## zinc-blende GaSb (F-43m), Cu on Ga's site, charge -2
DFT (PBEsol) results
remark: the host's gap nearly or wholly closes in this functional
on-site force constant of Cu (in any direction): 6.6 eV/Å²

## HfSi(210) surface reaction C$_2$H$_4$* → CH$_2$CH* + H* (Si-terminated slab, cell edges b < c < a)
harmonic transition-state theory on RPBE//rev-vdW-DF2 results
log10 of the forward rate constant in s⁻¹ (200 °C): 2.9
log10 of the forward rate constant in s⁻¹ (300 °C): 4.5
log10 of the forward rate constant in s⁻¹ (400 °C): 5.6
log10 of the backward rate constant in s⁻¹ (300 °C, per site at unit coverages): 6.2
log10 of the reaction probability per collision from the gas (300 °C): -9.0

## baddeleyite (ZrO$_2$), O-site vacancy complexed with Ge replacing Zr, charge +1, spin 1/2, on the O site with 3 Zr at a mean 2.09 Å, about C1 symmetry, nucleus: O with 1 Ge at 1.87 Å and 3 Zr at 2.19 to 2.34 Å, 1.87 Å from the atom with the most spin
r²SCAN on HSE06 geometries results
remark: this charge is never the stable one
quadrupole coupling eQVzz/h of ¹⁷O: -4.02 MHz
net spin on the atom (in its Voronoi cell): 0.022 electrons

## a Ga vacancy near the interface of HfO2 on GaN(0001), 1.6 Å into the GaN from interface 2, the N face, (000-1), of GaN against HfO2, at a site bonded to 4 N
hybrid DFT (HSE06) results
remark: one site in one model; the defect moves or rebonds away from this site
net spin moment (charge state +4): 1 μB
shortest distance across the vacancy, N-N (charge state +4): 1.37 Å
largest Hirshfeld spin of one atom, on N (charge state +4): 0.41 μB

## rhombohedral Bi2Se3 (R-3m), Sn on Bi's site
G0W0 from r²SCAN + r²SCAN+rVV10 relaxation energies results
remark: spin-orbit coupling matters here, and is left out; not converged with the cell's size; not checked against measurements
transition level above valence band (+1/-1): 0.42 eV

## amorphous indium gallium zinc oxide with an atomic ratio of In:Ga:Zn = 1:2:1, O atom (bonded to 1 In and 2 Ga; 2.57 Å from the defect) at an O vacancy (charge +2; the missing O was bonded to 2 Ga and 1 Zn; nearest metals Zn at 2.1 Å, Ga at 2.3 Å, Ga at 2.9 Å, Ga at 3.0 Å and Zn at 3.7 Å)
DFT (r2SCAN) results
remark: not checked against measurements; a learned potential made the glass; without the cell's charged background, about 0.2 eV higher per unit of positive charge; with the core hole its sign may differ
initial-state O 1s binding-energy shift (relative to its element's mean in the defect-free film): -0.24 eV
initial-state O 1s binding-energy shift (relative to the same atom without the defect): 0.09 eV

## B4 ZnO, Zn-site vacancy complexed with Ag replacing Zn, charge -2, spin 1/2, about Cs symmetry, nucleus: Zn with 4 O at 1.89 to 1.99 Å, 3.19 Å from the atom with the most spin, mean of 2 alike
r²SCAN on HSE06 geometries results
remark: the isotropic part lacks core polarization
isotropic ⁶⁷Zn hyperfine coupling a: -8.10 MHz
axial ⁶⁷Zn hyperfine coupling b (A∥ = a + 2b): -1.08 MHz

## slab of Pca2_1 Hf$_{0.5}$Zr$_{0.5}$O$_2$(001) in contact on both sides with the Si face of short-circuited CoSi$_2$(001) electrodes, 8 cation planes thick, ordered alloy, fluorite-type CoSi2 strained to fit the film, abrupt single-domain model, polarization counted from cubic fluorite, with 1/2 O removed and 1/2 N added for each outermost cation at its top interface, polarized toward the top interface
RPBE on r²SCAN+rVV10 geometries results
remark: not checked against measurements; the electrode is strained by up to 5.1%
shift of the top interface's electron barrier from the stoichiometric interface's: 0.49 eV

## complex of PtClF$_5$ with SiCl$_3$F formed when PtF$_6$ and SiCl$_4$ exchange ligands in the gas phase, multiplicity = 3
ωB97X-D3(BJ) results
entropy at 298 K and 1 bar relative to the separated reactants: -122.5 J/(mol K)
total Hirshfeld charge on the first reactant's atoms: -0.50 e
net spin population on the first reactant's atoms: 1.04

## polar orthorhombic (Pca21) ZrO2 with Mg on 3.12% of the cation sites, compensating vacancies on 1.56% of the O sites and uncompensated vacancies on 3.12% of the O sites, stress-free, one quasi-random Zr31MgO61 cell, uniform polarization reversal through the tetragonal structure
DFT-LDA results
remark: the same calculation in r2SCAN+rVV10 missed its lab check; real films switch at far lower fields
intrinsic coercive field from the path's steepest slope (forward): 9.9 MV/cm
intrinsic coercive field from the path's steepest slope (backward): 7.4 MV/cm

## monoclinic HfO2 (P21/c), Si on Hf's site next to Si on Hf's site, in its lowest form at each charge
hybrid DFT (HSE06) results
remark: not checked against measurements
transition level above the valence band top at a hydrostatic volume change of -1.5% (0/-2): 4.916 eV
transition level above the valence band top at a hydrostatic volume change of +1.5% (0/-2): 4.764 eV
transition level above the valence band top at +2% biaxial strain in the (001) plane (0/-2): 4.706 eV
transition level above the valence band top at -1% strain under uniaxial stress along [100] (0/-2): 4.870 eV
transition level above the valence band top at +1% strain under uniaxial stress along [100] (0/-2): 4.791 eV

## a-In-Ga-O (cation ratio In:Ga = 2:1), In atom (bonded to 5 O; 2.52 Å from the defect) at interstitial H (charge -1; as a hydroxyl; nearest metals Ga at 2.4 Å, In at 2.5 Å, In at 2.6 Å, In at 2.6 Å and In at 2.9 Å)
DFT (r2SCAN) results
remark: such values missed their lab check, which had only other elements; a learned potential made the glass; it may ionize in a larger cell; metals trap two of the electrons, and in HSE06 such forms are almost never as stable as charge +1
quadrupole coupling C_Q of ¹¹⁵In: 190 MHz
field-gradient asymmetry η: 0.39

## nitrogen at the (001) twist boundary (Σ5) of fcc iridium, interstitial solute, 2.71×10¹⁴ atoms/cm²
DFT (r2SCAN) results
shortest N-Ir distance: 1.93 Å
Bader charge of the N solute: -0.90 e
expansion normal to the boundary, relative to the clean one: 0.11 Å

## parallel bilayer of boron phosphide sliding from Ab Bc to Ab Ca stacking, stacking written from the bottom layer up, anion sites capitalized
rev-vdW-DF2 results
remark: the same calculation in r2SCAN+rVV10 missed its lab check
width of a shear domain wall (Frenkel-Kontorova model): 4.92 nm

## otherwise clean InSb(110), reaction CH3* + H* → CH4(g) (recombinative desorption) at two bonded surface atoms (In-CH3 and Sb-H), 1.80 nm² cell
transition-state theory on RPBE//r²SCAN+rVV10 results
remark: r2SCAN+rVV10 missed its lab check on barriers
log10 of the rate constant of crossing the barrier in s⁻¹ (300 °C): 1.9
log10 of the rate constant of crossing the barrier in s⁻¹ (400 °C): 3.5
log10 of the rate constant of crossing the barrier in s⁻¹ (500 °C): 4.7

## gas-phase ligand exchange Al(CH3CH(CH3)O)(CH3)2 + In(CH3)3 → Al(CH3)3 + In(CH3CH(CH3)O)(CH3)2
collision-limit rate theory on r²SCAN-D4//ωB97X-D3(BJ) results
remark: not checked against measurements; no saddle was found, and the real rate may be far lower
log10 of an upper bound on the rate constant in cm³ molecule⁻¹ s⁻¹ (100 °C, high-pressure limit): -20.3
log10 of an upper bound on the rate constant in cm³ molecule⁻¹ s⁻¹ (200 °C, high-pressure limit): -18.2
log10 of an upper bound on the rate constant in cm³ molecule⁻¹ s⁻¹ (300 °C, high-pressure limit): -16.8
log10 of an upper bound on the rate constant in cm³ molecule⁻¹ s⁻¹ (400 °C, high-pressure limit): -15.8

## gaseous InF(NH2), name: amidofluoroindium
G0W0@ωB97X-D3(BJ)//ωB97X-D3(BJ) results
remark: not checked against measurements
binding energy of occupied level 13 (counted from the highest, with levels of like energy grouped): 33.9 eV

## beta-Ga2O3 (C2/m), Pb on Ga's site, charge -1, on the Ga site with 6 O at 1.94 to 2.07 Å, atom: Ga with 6 O at 1.90 to 2.05 Å, 3.1 Å from the defect
r²SCAN ΔSCF results
remark: such values missed their lab check, which had only other elements
core-level Ga 2p binding-energy shift (relative to the same site in the perfect crystal): -0.48 eV
core-level Ga 2p binding-energy shift (relative to the mean over Ga's sites in the perfect crystal): -0.52 eV
initial-state part of the Ga 2p shift (relative to the same site in the perfect crystal): -0.44 eV
final-state (screening) part of the Ga 2p shift (relative to the same site in the perfect crystal): -0.04 eV

## clean Si(001)-(2×1) under +1.5% biaxial strain, neutral S atom on Si's site, lateral cell area of 2.44 nm²
RPBE//r²SCAN+rVV10 results
remark: r2SCAN+rVV10 missed its lab check; its electronic state is in doubt; may include the trapping of the dopant's carrier; the reference's carrier lies at the surface, so it depends on that one's depth
segregation energy from the ninth atomic layer to the top atomic layer (negative if favourable): -2.83 eV
segregation energy from the ninth atomic layer to the third atomic layer (under a dimer row) (negative if favourable): -1.09 eV
segregation energy from the ninth atomic layer to the fourth atomic layer (between the dimer rows) (negative if favourable): -0.26 eV
segregation energy from the ninth atomic layer to the sixth atomic layer (negative if favourable): -0.18 eV

## a-SiO$_2$ (4.1 OH/nm²), O atom (in BHO; bonded to H and B; accepting an H bond from O, donating an H bond to O) of the adsorbed product of the step O-H* + O-B(OH)2* → (O)2B(OH)* + H2O (earlier: BCl3 binds at O-H and loses Cl as HCl, then H2O replaces the grafted group's Cl with OH, releasing HCl (twice)), θ = 0.69 nm⁻²
PBEsol ΔSCF on r²SCAN+rVV10 geometries results
remark: its lab check passed, but had no case like this; one small patch, and a learned potential made the glass; the surface is metastable, as it has a lower form; the product may have lower forms
core-level O 1s binding energy (from the vacuum level of the adsorbate-free surface, calibrated to one measured line): 538.81 eV
core-level O 1s binding-energy shift (relative to the substrate's own line): 0.65 eV

## SiO$_2$ on Si$_{0.75}$Ge$_{0.25}$(001) biaxially strained to the Si lattice constant, Si atom (bonded to 3 Si at 2.37 to 2.38 Å; 3.8 Å from the defect's centre; 1.7 Å into the Si0.75Ge0.25 from the interface) at a Si vacancy (charge 0; 2.0 Å into the Si0.75Ge0.25 from the interface) in a stack
PBEsol ΔSCF on HSE06 geometries results
remark: atoms' shifts narrowly missed their lab check; one small model of the interface; the alloy is an ordered stand-in; atoms move off their sites; the frozen core made Si's shifts 12% too large in test molecules
core-level Si 2p binding-energy shift (relative to the same atom without the defect): -0.64 eV
initial-state part of the Si 2p shift (relative to the same atom without the defect): -0.48 eV
final-state (screening) part of the Si 2p shift (relative to the same atom without the defect): -0.16 eV

## InN(000$\bar{1}$):H, reaction NH2(g) + H* → NH3(g) (abstraction by a radical) at a surface N atom, θ_H = 0.75 ML, cell area 1.30 nm²
r²SCAN+rVV10 results
remark: this method missed its lab check on barriers; the barrier may be largely the molecule's release from another site
activation barrier (from the adsorbed state): 0.59 eV
transition-state energy (relative to the separated reactants): -0.09 eV
reverse barrier (from the adsorbed products): 0.47 eV

## product complex of the gas-phase abstraction TaH3Cp2 + F → TaH2Cp2 + HF, spin-1/2 state
ωB97X-D3(BJ) results
entropy at 298 K and 1 bar relative to the separated reactants: -99.4 J/(mol K)
total Hirshfeld charge on the first reactant's atoms: 0.26 e
net spin population on the first reactant's atoms: 0.99

## Tc-doped 2H-WSe$_2$ (P63/mmc) with 4.17% of W sites substituted (6.7×10²⁰ cm⁻³), bulk layered, fixed cell of the undoped crystal (r2SCAN+rVV10), periodic neutral dopants, C2v site, SOC excluded
LAK on r²SCAN+rVV10 geometries results
remark: not checked against measurements; another form is close in energy, and other methods may prefer it
magnetic moment per dopant: 1 μB
magnetic moment on Tc: 0.52 μB
magnetic moment on Tc's neighbors: 0.08 μB

## an O vacancy near the interface of amorphous Al2O3 on monolayer MoS2, 4.8 Å into the amorphous Al2O3 from interface 2, at a site bonded to 3 Al
TASK results
remark: one site in one model; one charge is only metastable; the same calculation in HSE06 missed its lab check
transition level above valence band of monolayer MoS2 (+1/0): 3.06 eV

## W monomer on Cu(100) with a quarter of the first-layer atoms replaced by Ti
RPBE results
remark: not checked against measurements; the adatom is metastable, as it's lower once it enters or rearranges the surface; it may sink or react before it hops; the added element's arrangement is assumed
hopping diffusion barrier in the easiest direction: 0.503 eV
barrier for exchange with a surface atom: 0.111 eV

## O vacancy near the interface of amorphous Al$_2$O$_3$ on monolayer WSe$_2$, 4.3 Å from interface 2 in a-Al$_2$O$_3$, coordinated by 3 Al
HSE06+D3(BJ) results
remark: one site in one model
net spin moment (charge state +1): 1 μB
shortest distance across the vacancy, Al-Al (charge state +1): 3.20 Å
largest Hirshfeld spin of one atom, on Al (charge state +1): 0.39 μB

## otherwise clean Si(001)-2×1, with its top layer of Ge, reaction SiHCl2* → SiCl2* + H* (decomposition of an adsorbed fragment; the group's H moves to a surface Ge atom that is two bonds from its site) at the two atoms of one dimer (Ge-SiHCl2 and Ge-H), 2.36 nm² cell
r²SCAN+rVV10 results
remark: not checked against measurements; a bare dimer is flat rather than buckled in some state; the reference surface relaxed to a lower form
reaction energy: 0.78 eV
reaction energy (to the product, at the best site found): -0.30 eV

## gaseous S(NHMe)(NEtMe), name: (ethylmethylamido)(methylamido)sulfur
PBE0-D3(BJ)//ωB97X-D3(BJ) results
remark: not checked against measurements; the ion is at best metastable
adiabatic electron affinity (the anion is in loosely held pieces): -0.55 eV
anion vertical detachment energy (the anion is in loosely held pieces): 1.97 eV

## homogeneous gas reaction in which MoO$_2$I$_2$ and BCl$_3$ swap ligands to yield MoO$_2$ClI and BCl$_2$I
transition-state theory with Eckart tunneling on ωB97M-V//ωB97X-D3(BJ) results
remark: not checked against measurements; a lower saddle may exist
log10 of the rate constant in cm³ molecule⁻¹ s⁻¹ (100 °C, high-pressure limit): -23.6
log10 of the rate constant in cm³ molecule⁻¹ s⁻¹ (200 °C, high-pressure limit): -21.8
log10 of the rate constant in cm³ molecule⁻¹ s⁻¹ (300 °C, high-pressure limit): -20.5
log10 of the rate constant in cm³ molecule⁻¹ s⁻¹ (400 °C, high-pressure limit): -19.6

## amorphous In-Ga-Zn oxide (In:Ga:Zn = 2:3:1), Ga atom (bonded to 5 O at 1.85 to 2.09 Å), defect-free, quenched sample 7
HSE06 on r²SCAN geometries results
remark: such values missed their lab check; a learned potential made the glass
quadrupole coupling C_Q of ⁷¹Ga: -22.8 MHz

## zinc-blende GaAs (F-43m), Ga on As's site next to interstitial Li, charge -1, C3v symmetry, local vibrational mode: the 3rd highest of 3, mostly of atoms other than the defect's Li
DFT (r2SCAN) results
remark: may lie within the host's longitudinal optical band
isotope shift of the harmonic wavenumber (⁶Li in place of ⁷Li at the defect's Li): 1.1 cm-1